Computed values

calcium iridium phosphide CaIr4P3 (space group #123) by DFT (r2SCAN) -> average atomic basin volume of calcium from Bader analysis 11.8 Å^3, average atomic basin volume of iridium from Bader analysis 17.5 Å^3, average atomic basin volume of phosphorus from Bader analysis 13.3 Å^3